Calculated properties

With RPBE on r2SCAN+rVV10 geometries, we obtain for a shorted capacitor of tetragonal (P4mm) PbTiO3 (001) on SrO-ended SrRuO3(001) and under Pd(001) (17 cation planes thick, ending in TiO2, cubic perovskite SrRuO3 and fcc Pd strained to fit the film, abrupt single-domain model, polarized toward the top interface) (remark: the same calculation in HSE06 missed its lab check; sensitive to spin; a band edge is near the Fermi level in r2SCAN+rVV10, so carriers may spill into the film) an electron barrier (interface that the polarization points away from) of 1.17 eV, an electron barrier (interface that the polarization points toward) of -0.04 eV, a hole barrier (interface that the polarization points away from) of 0.48 eV and a hole barrier (interface that the polarization points toward) of 1.69 eV. With DD-PBE0 on HSE06 geometries, we obtain for F_O–Ge_La in A-La2O3 (charge -1, spin 1/2, on the O site with 4 La at a mean 2.39 Å, about C1 symmetry, nucleus: Ge with 2 O at 1.93 to 1.99 Å and 1 La at 3.24 Å, part of the defect and with the most spin) (remark: this charge is never the stable one; the sign means little, as η is near 1) a quadrupole coupling eQVzz/h of ⁷³Ge of 48.6 MHz. Calculations on an ordered monolayer of the thiol C11H22S (R-SH → RS* + ½ H2, R = undec-10-enyl) on unmodified silver (111) (molecular coverage 3.97 nm⁻², 2 per periodic cell) with rev-vdW-DF2 (remark: this kind of calculation missed its lab check; without the metal adatoms that real thiolates bind; such changes were mostly too negative) yield a change in work function on coating of -0.46 eV. Calculations on the first transition state in the aqueous oxidation of the Ge-Si bond of Ge(OH)-Si at a corner of a ten-atom cage cut from silicon and capped with H, as on a (111) face, with Si elsewhere (a cluster model of SiGe) by H2O2 (3 further explicit waters, etchant at 1 mol/L, multistep oxidation; at this point: Si-O forms and 3 H transfers) with ωB97M-V/SMD//B3LYP-D4 yield a Ge-Si Wiberg bond order (bond to the leaving group) of 0.90, an intrinsic atomic orbital charge on the central Ge of 0.25 e and an intrinsic atomic orbital charge on the leaving Si of 0.57 e. Calculations on a free-standing (-111) slab of monoclinic (P21/c) Hf0.5Zr0.5O2 with 6 cation layers (Hf and Zr in alternate planes, 2×1 cell, bare, doped with 2 Y for Hf and 1 O vacancy per 88 Å² cell, dopants in the second cation layer) with PBEsol on r2SCAN+rVV10 geometries (remark: not checked against measurements; includes a move of the O vacancy to the surface) yield a solution energy (taking up bixbyite Y2O3 and giving off monoclinic HfO2) of 0.425 eV per Y and a change on doping in the vacuum-level step (face near the dopants minus far face) of -0.29 eV. With B3LYP-D4/C-PCM, we obtain for the third transition state in the aqueous cleavage of the Si-Si bond of Si(OH)3-Si(SiH3)2GeH3 (a cluster model of SiGe) by water (3 further explicit waters, in pure water, associative path; at this point: H transfer) a Si-Si distance (bond to the leaving group) of 4.046 Å and a magnitude of the imaginary frequency of 1578 cm-1. With r2SCAN+rVV10, we obtain for one He atom on free-standing monolayer h-BN with a 13-atom hole (the three rings about one B) whose 9 rim atoms each carry one H (in the physisorbed state) a calculated gap between the filled and empty levels at Γ (in a periodic sheet of 92 atoms) of 5.06 eV. With r2SCAN + transition-state theory with a kT/h prefactor, we obtain for an N dangling bond (backed by two Si) near the interface of Si3N4 on Si(001) (0.0 Å into the Si from interface 2, total charge -1, reaction: N-H + H in a bond of the channel → bare N + H2) (remark: one path at one site in one model; the bonds that change differ from those named; not checked against measurements) a log10 of the zero-point-corrected forward rate per second (at 125 °C) of -0.8 and a log10 of the zero-point-corrected forward rate per second (at 400 °C) of 5.1. With HSE06 on r2SCAN geometries, we obtain for an In atom (bonded to 5 O; 3.75 Å from the defect) at interstitial H (charge -1; as H on metal; nearest metals In at 1.8 Å, In at 2.2 Å, Zn at 2.4 Å, Ga at 3.1 Å and Ga at 3.3 Å) in InGaZnO4 with an amorphous structure (remark: such values missed their lab check, which had only other elements; a learned potential made the glass; usually not the lowest form at this charge; includes a lasting rearrangement of the glass) a quadrupole coupling C_Q of ¹¹⁵In of 256 MHz. Calculations on C on O's site next to interstitial Na in alpha-quartz SiO2 [P3221] (charge 0, spin 1/2, about C1 symmetry, nucleus: O with 2 Si at 1.61 to 1.62 Å, 2.79 Å from the atom with the most spin) with HSE06 hybrid DFT yield an isotropic ¹⁷O hyperfine coupling a of -4.06 MHz, an axial ¹⁷O hyperfine coupling b (A∥ = a + 2b) of -4.94 MHz, a quadrupole coupling eQVzz/h of ¹⁷O of -5.26 MHz, a field-gradient asymmetry η of 0.26, a net spin on the atom (in its Voronoi cell) of 0.027 electrons and a net s spin on the atom (in its PAW sphere) of 0.001 electrons. With r2SCAN ΔSCF on r2SCAN+rVV10 geometries, we obtain for an F atom (bonded to Ta, and to Ti of the surface; one of 4 alike) of intact adsorbed TaF5 on clean (100) surface of TiN (coverage = 0.86/nm2) (remark: its lab check passed, but had no case like this) a core-level F 1s binding energy (from the Fermi level, calibrated to one measured line) of 685.91 eV. Calculations on the gas-phase ion-pair formation e⁻ + Hf(OMe)4(NMe3) → Hf(OMe)4⁻ + NMe3⁺ + e⁻ with PBE0-D3(BJ)//ωB97X-D3(BJ) (remark: not checked against measurements) yield a thermochemical threshold energy at 0 K of 8.96 eV.